Calculated properties

Q: What does r²SCAN+rVV10 give for the band of the symmetric Si-C stretch of CH3 bonded to Si (mixed with the symmetric Si-O stretch of O bonded to two Si; one mode per cell) at the reacting site before the step O-SiMe3* + ZnEt2 → O-ZnEt* + SiMe3Et (earlier: SiMe3(NMe2) binds at O-H and loses NMe2 as HNMe2) on hydroxylated α-cristobalite SiO2(101) (single silanols, 4.9 OH/nm²) (simulation cell of 1.6 nm²) (remark: not checked against measurements; less sure, as it couples to atoms that were held)?
A: The infrared intensity I⊥ (per cell, field perpendicular to the surface plane) is 5.9 km/mol.